GGA-PBEsol gives a slab model of the (0001) surface of Co2Se3 (about 10 Å thick) (remark: doubtful: the cell's symmetry or starting geometry may have kept it from a lower structure) a calculated energy band gap of 0.00 eV.

PBEsol+D3(BJ) gives the CuAl2AsSe2(100) surface (space group #119) (5.9 Å film) a calculated energy band gap of 0.00 eV.